formula & space group & theory & enthalpy of formation [eV/atom] \\
\hline
SbAl$_7$P$_2$As$_6$ & Pm & PET-OMAD-S (machine-learned potential) & -0.32 \\